Computed values

InGaZnO4 (amorphous, low density, 5.53 g/cm³), O atom (neighbours Ga at 1.87 Å (which has 4 O), Zn at 1.96 Å (4 O), Zn at 2.02 Å (4 O), Zn at 2.07 Å (4 O)), melt-quench model no. 7, without defects, 1 eV smearing, energy calibration from the experimental ZnO peak position by LAK with a full core hole on r²SCAN geometries (remark: such values missed their lab check; a learned potential made the glass) -> O K-edge absorption onset at a cross section of 0.25 Mb 532.51 eV, O K-edge XAS intensity-weighted average energy (IWAE, 528–548 eV) 538.65 eV, 1st peak energy in O K-XANES (of 2 peaks) 534.6 eV, energy of the 2nd of 2 peaks in the O K-edge XANES 544.7 eV
In-Ga-Zn oxide (amorphous, 1:4:1 metal atomic ratio), O atom (neighbours Ga at 1.89 Å (which has 4 O), Ga at 1.90 Å (5 O), In at 2.18 Å (6 O)), melt-quench model no. 1, without defects, 1 eV smearing, energy calibration from the experimental ZnO peak position by r²SCAN with half a core hole (remark: such values missed their lab check; a learned potential made the glass) -> O K-edge absorption onset at a cross section of 0.25 Mb 532.84 eV, O K-edge XAS intensity-weighted average energy (IWAE, 528–548 eV) 539.00 eV, 1st peak energy in O K-XANES (of 3 peaks) 535.1 eV, energy of the 2nd of 3 peaks in the O K-edge XANES 537.4 eV, oxygen K-edge NEXAFS peak position (3rd peak out of 3) 539.6 eV
In-Ga-Zn oxide (amorphous, 1:1:2 metal atomic ratio), O atom (neighbours Zn at 1.89 Å (which has 4 O), Zn at 1.91 Å (4 O), In at 2.03 Å (6 O)), melt-quench model no. 5, without defects, 1 eV smearing, energy calibration from the experimental ZnO peak position by r²SCAN with half a core hole (remark: such values missed their lab check; a learned potential made the glass) -> O K-edge absorption onset at a cross section of 0.25 Mb 531.60 eV, O K-edge XAS intensity-weighted average energy (IWAE, 528–548 eV) 538.86 eV, 1st peak energy in O K-XANES (of 6 peaks) 533.9 eV, energy of the 2nd of 6 peaks in the O K-edge XANES 535.9 eV, oxygen K-edge NEXAFS peak position (3rd peak out of 6) 538.3 eV, X-ray absorption peak energy Ep (O K edge, 4th of 6 peaks) 540.1 eV
amorphous In-Ga oxide (In:Ga = 1:2), O atom (neighbours Ga at 1.88 Å (which has 5 O), Ga at 1.90 Å (4 O), Ga at 1.92 Å (4 O)), defect-free, quenched sample 4, 1 eV broadening, energy scale calibrated to ZnO's measured peak by LAK with a full core hole on r²SCAN geometries (remark: such values missed their lab check; a learned potential made the glass) -> O K-edge absorption onset at a cross section of 0.25 Mb 532.62 eV, O K-edge XAS intensity-weighted average energy (IWAE, 528–548 eV) 538.52 eV, 1st peak energy in O K-XANES (of 3 peaks) 535.0 eV, energy of the 2nd of 3 peaks in the O K-edge XANES 539.8 eV, oxygen K-edge NEXAFS peak position (3rd peak out of 3) 544.5 eV